First-principles data

We ran r2SCAN meta-GGA on Ni2Pt2Ag5 [Immm] and found that its magnetic moment is 0.20 μB per atom.
When the (100) face of tetragonal Pr2CuO4 [I4/mmm] (thickness t = 5.9 Å) is calculated with DFT (PBEsol), the magnetic moment is 0.48 μB per atom.
We ran r2SCAN meta-GGA on the (10-10) face of trigonal Fe5Si [P-3m1] (thickness t = 6.8 Å) and found that its magnetic moment is 2.13 μB per atom.
When the (100) face of tetragonal PrTeCl [P4/nmm] (thickness t = 6.6 Å) is calculated with PBEsol+SOC, the magnetic moment is 0.66 μB per atom.